Compound  Space group  Case  Theory  Remark  Result
a free-standing (001) film of 6 cation layers cut from tetragonal (P42/nmc) ZrO2  -  indexed on a 3.6 × 3.6 × 5.2 Å cell, 2×1 cell, bare  one-shot HSE06 on r²SCAN+rVV10 orbitals and geometries  not checked against measurements  E_surf (mean of both faces) 1.3 J m-2; energy measured from that of the bulk P21/c monoclinic structure 437.7 meV per cation; E(parent bulk) − E(monoclinic P21/c bulk) 96.6 meV per cation
gas-phase reaction BH3 + NH3 → BH2(NH2) + H2  -  -  r²SCAN-D4//PBE0-D3(BJ)  not checked against measurements; the barrier from the reactants' complex may be much higher  single-step enthalpy of the transition state relative to separated reactants at 298 K 8.2 kJ mol⁻¹
orthorhombic BaRh3Pb6  Cmcm, no. 63  r2SCAN structure, axes c < a < b  r²SCAN + spin-orbit coupling + Boltzmann transport with a constant mean free path  the same calculation in r2SCAN missed its lab check; the mean Hall coefficient's sign depends on the scattering that is assumed; so anisotropic that a polycrystal's value can lie far from the mean  1/(e·abs(mean RH)) at 295 K 1.20 ×10²² cm⁻³; Hall mobility per nm of mean free path at 295 K 1.76 cm2/V·s
HCOO(a) → CO2(a) + H(a) on the Ni(111) facet  -  -  harmonic transition-state theory on RPBE//rev-vdW-DF2  -  log10 of the forward rate coefficient in s⁻¹ at 200 °C 2.4; log10 of the forward rate coefficient in s⁻¹ at 300 °C 4.3; log10 of the forward rate coefficient in s⁻¹ at 400 °C 5.7; log10 of the reverse rate constant in s⁻¹ at 300 °C, per site at unit coverages -0.9
CH2CHCH(a) → CH2CCH(a) + H(a) on the Cu(111) facet  -  -  r²SCAN+rVV10//rev-vdW-DF2  the same calculation in rev-vdW-DF2 missed its lab check  activation barrier relative to the adsorbed reactant 1.24 eV
the reaction RuH(PF2)2(PF3)2* → Ru(PF2)2(PF3)2* + H* on Ru(0001)  -  -  rev-vdW-DF2  -  transition-state Ru–H bond length for the bond being broken 2.26 Å; magnitude of the TS imaginary frequency with the slab atoms held fixed 329 cm⁻¹; net QTAIM charge on the adsorbate in the transition state -0.57 e; zero-point energy correction to the forward activation energy -0.06 eV
amorphous InGaZnO_x (In/Ga/Zn molar ratio 4/1/1)  -  In atom (bonded to 5 O at 2.04 to 2.33 Å), defect-free, quenched sample 2  HSE06 on r²SCAN geometries  such values missed their lab check, which had only other elements; a learned potential made the glass  indium-115 quadrupolar coupling C_Q 113 MHz
baddeleyite-type HfO2  -  copper interstitial (Cu_i), charge 0, spin 1/2, about C1 symmetry, nucleus: Hf with 7 O at 2.05 to 2.24 Å, 4.83 Å from the atom with the most spin  DD-PBE0 on HSE06 geometries  hardly checked against measurements for such a metal; this charge is never the stable one; the orbital term is left out, and may be large; the isotropic part lacks core polarization  ¹⁷⁷Hf Fermi contact hyperfine interaction 23.4 MHz; ¹⁷⁷Hf anisotropic hyperfine parameter b (A∥ = a + 2b) -0.68 MHz
corundum (Al2O3)  -  substitutional silicon on the oxygen site (SiO)  HSE06  -  free-to-bound emission linewidth at 300 K (hole capture in charge state +3) 0.85 eV
β-Si3N4(0001) with 6.0 F and 6.0 NH per nm²  -  band of the bend of NH bonded to two Si (mixed with the antisymmetric Si-N stretch of NH bonded to two Si; 9 modes per cell), 1.5 nm² cell  rev-vdW-DF2  not checked against measurements  infrared band strength per cell for out-of-plane polarisation 160 km/mol
2-atom Ag cluster on the bare InP(110) surface  -  lowest form found, unreacted with the surface  HSE06+D3(BJ)//r²SCAN+rVV10  the same calculation in r2SCAN+rVV10 missed its lab check  binding energy per atom relative to isolated adatoms (positive = bound) 0.57 eV; adatom detachment energy (one atom, final state an isolated adatom) 1.14 eV; binding energy per atom relative to free atoms (positive = bound) 2.35 eV
an isolated pair of neutral Cl and Lu atoms  -  lowest electronic state found, head-on collision, by centre-of-mass energy  scalar-relativistic LDA  not checked against measurements  distance of closest approach r0 at E = 1 eV 1.690 Å; distance of closest approach r0 at E = 3 eV 1.639 Å; distance of closest approach r0 at E = 10 eV 1.512 Å; distance of closest approach r0 at E = 30 eV 1.316 Å; distance of closest approach r0 at E = 100 eV 1.047 Å; distance of closest approach r0 at E = 300 eV 0.813 Å
gaseous BH2(OH)  -  name: hydroxyborane  binary-encounter-Bethe (BEB) theory on Hartree-Fock orbitals with an ωB97M-V threshold  not checked against measurements  total ionization cross section at an incident electron energy of 12 eV 0.00550 Å²; total ionization cross section at an incident electron energy of 15 eV 0.285 Å²; total ionization cross section at an incident electron energy of 20 eV 1.10 Å²; total ionization cross section at an incident electron energy of 30 eV 2.54 Å²; total ionization cross section at an incident electron energy of 50 eV 3.80 Å²; total ionization cross section at an incident electron energy of 70 eV 4.16 Å²
SiBrI adsorbed on Si-terminated t-WSi2(112)  -  -  rev-vdW-DF2  -  net Bader charge of the adsorbate -0.12 e; ΔWF on adsorption, 1.24 nm² per adsorbate 0.24 eV; wavenumber of the stiffest harmonic adsorbate mode 427 cm⁻¹
MoO2(C2H5)Cl on Mo(110)  -  -  rev-vdW-DF2  -  shortest adsorbate-surface Mo-Mo bond length 2.48 Å; d(C_ads–Mo_surf), shortest 2.55 Å; d(H_ads–Mo_surf), shortest 2.08 Å; d(Cl_ads–Mo_surf), shortest 2.72 Å; d(O_ads–Mo_surf), shortest 2.10 Å; d_Mo–C of the adsorbed species 2.17 Å
CO on α-quartz SiO2(0001) with 9.7 geminal silanols per nm²  -  coverage 0.70 per nm², intact  r²SCAN+rVV10  this method missed its lab check  electronic adsorption energy ΔE_ads, exothermic negative -0.17 eV
4H-SiC  P6_3mc, no. 186  titanium interstitial (Ti_i), 4H polytype, charge +1, spin 3/2, about C3v symmetry, nucleus: C with 4 Si at 1.88 to 1.89 Å, 5.0 Å from the atom with the most spin, mean of 3 alike  DD-PBE0 on HSE06 geometries  -  isotropic ¹³C hyperfine coupling constant 4.94 MHz; dipolar part of the ¹³C hyperfine interaction, (A∥ − A_iso)/2 0.28 MHz; ∫(ρ↑ − ρ↓) dV over the atom's Voronoi cell 0.009 electrons
Al(CH3)3F adsorbed on Al-terminated Al3Ti(110)  -  -  optB88-vdW//rev-vdW-DF2  the same calculation in rev-vdW-DF2 missed its lab check  formation energy relative to Al(s), CH4(g), HF(g) and H2(g) -0.90 eV
amorphous In-Zn oxide (In:Zn = 1:2)  -  In atom (neighbours O at 2.08, 2.12, 2.18 and 2.27 Å; nearest metal Zn at 2.93 Å; 2.02 Å from the defect) with the most spin in its sphere at an O vacancy (charge +1; the missing O was bonded to 1 In and 2 Zn; nearest metals Zn at 1.9 Å, In at 2.0 Å, Zn at 2.9 Å, Zn at 3.3 Å and Zn at 3.4 Å)  r2SCAN  a learned potential made the glass; it may ionize in a larger cell; this form is never the stable one in HSE06  local s spin magnetization inside the PAW sphere 0.080 electrons; α minus β p-electron population in the atom's PAW sphere 0.046 electrons; d contribution to the atomic spin moment inside the PAW sphere 0.011 electrons
the reaction AlI4* → AlI3* + I* on Al-terminated Al3Ta(110)  -  -  RPBE//rev-vdW-DF2  a bond is so stretched that an adsorbate may be little more than its pieces  activation barrier relative to the adsorbed reactant 0.02 eV
amorphous InGaZnO_x (In/Ga/Zn molar ratio 1/1/2)  -  In atom (bonded to 5 O at 2.07 to 2.19 Å), defect-free, quenched sample 3  r²SCAN with semicore states  such values missed their lab check, which had only other elements; a learned potential made the glass  indium-115 quadrupolar coupling C_Q 293 MHz
cubic Rh  Fm-3m, no. 225  unsupported 2.28-nm-thick nanosheet with (100) faces, made, 12 atomic layers, 300 K, current along [011]  PBEsol + non-self-consistent spin-orbit coupling on rescaled r²SCAN geometries  not checked against measurements  ballistic electrical conductance per unit transverse length 50.1 G₀/nm; ballistic conductance per unit area 1.71 ×10¹⁵ S/m²; ballistic conductance per area normalized to the bulk value 0.750; conductivity relative to bulk at the same constant relaxation time 0.570
aqueous cleavage of the Si-N bond of SiCl(OH)2-NHSiH3 (a cluster model of nitride with leftover Cl) by HF  -  3 further explicit waters, etchant at 1 mol/L, associative path  r²SCAN-D4/SMD//B3LYP-D4  this method missed its lab check  complexation free energy at 25 °C (reactant complex minus separated reactants) 12.1 kJ mol⁻¹; ΔG‡(TS1) relative to separated reactants (Si–F formation + 2 H transfers, 25 °C) 38.7 kJ mol⁻¹; relative Gibbs energy of intermediate 1 (adduct, 25 °C, separated reactants = 0) 7.8 kJ mol⁻¹; ΔG(IM2) relative to isolated reactants (adduct, T = 25 °C) -17.9 kJ mol⁻¹; free energy of the third transition state (Si-N bond breaking) with respect to the isolated reactants at 25 °C -3.0 kJ mol⁻¹; G(product complex) − G(separated reactants) at 25 °C -52.2 kJ mol⁻¹
Si-terminated C54-TiSi2(111) slab with one Al-for-Si substitution in its top atomic layer  -  axes a < b < c  RPBE on rescaled rev-vdW-DF2 geometries  the same calculation in rev-vdW-DF2 missed its lab check on pure metals; the clean surface is partly reconstructed  energy to replace one silicon atom with aluminum using the elemental solids as reservoirs 0.32 eV; segregation energy ΔE_seg referenced to a like site 4.4 Å beneath the surface (negative values favour this site) 0.04 eV
the gas-phase dissociation NH2F → NHF + H  -  -  PBE0-D3(BJ)//ωB97X-D3(BJ)  not checked against measurements  bond dissociation energy at 0 K 3.66 eV
dissociative electron ionisation of an isolated SiH2(NH2)2 molecule into SiH(NH2)2⁺, atomic hydrogen and 2 outgoing electrons  -  -  r²SCAN-D4//ωB97X-D3(BJ)  not checked against measurements  0 K thermochemical limit for the reaction 9.72 eV
gaseous TeBr⁺  -  triplet, cation of: tellurium monobromide  ωB97M-V//ωB97X-D3(BJ)  the singlet is spin-contaminated, so the true gap is probably about twice this  singlet energy relative to the triplet (without ZPE) 0.27 eV
an isolated pair of neutral Si and Tc atoms  -  lowest electronic state found, relative to the separate atoms  scalar-relativistic r²SCAN  not checked against measurements; r2SCAN's free Tc atom has a configuration that isn't the lowest in CCSD(T)  E_int at R = 0.9 Å 160.0 eV; E_int at R = 1 Å 100.3 eV; E_int at R = 1.1 Å 62.58 eV; E_int at R = 1.2 Å 38.86 eV; E_int at R = 1.3 Å 23.52 eV; E_int at R = 1.4 Å 13.82 eV
gaseous Ir(OAc)  -  name: (acetato)iridium  binary-encounter-Bethe (BEB) theory on Hartree-Fock orbitals with an ωB97M-V threshold  not checked against measurements; its ionization threshold is unsure; Hartree-Fock's electronic state may differ from DFT's; a ground state's spin is unsure  kiz (Maxwellian, Te = 2 eV) 4.4e-16 m³/s; kiz (Maxwellian, Te = 3 eV) 3.1e-15 m³/s; kiz (Maxwellian, Te = 5 eV) 1.9e-14 m³/s; kiz (Maxwellian, Te = 10 eV) 9.2e-14 m³/s
amorphous Ga2O3  -  nearest metal to an H on metal at an O vacancy holding two H (charge +2)  r²SCAN ΔSCF  not checked against measurements; a learned potential made the glass; without the cell's charged background, about 0.2 eV higher per unit of positive charge  average Ga 2p binding energy shift for 4 sites occupied by Ga, with respect to the Ga average in the defect-free film 0.34 eV; Ga 2p BE shift vs. the defect-free film's Ga mean (lowest of 4 Ga sites) -0.01 eV; Ga 2p core-level binding energy shift relative to the Ga average in the defect-free film (maximum over 4 sites where the atom is Ga) 0.61 eV
dissociative electron ionisation of an isolated GaHBr2 molecule into GaHBr⁺, atomic bromine and 2 outgoing electrons  -  -  B2GP-PLYP-D3(BJ)//ωB97X-D3(BJ)  not checked against measurements  0 K thermochemical limit for the reaction 11.08 eV
Si4O5N2/Si(001) stack  -  O vacancy (charge 0; 4.8 Å into the amorphous Si4O5N2 from the interface; nearest its centre are Si at 1.4 Å, Si at 1.4 Å and O at 2.4 Å) in a stack  PBEsol on HSE06 geometries  atoms' shifts narrowly missed their lab check; one small model of the interface  defect-induced initial-state Si 2p binding-energy shift averaged over 2 atoms 3.5 Å from the defect center 0.04 eV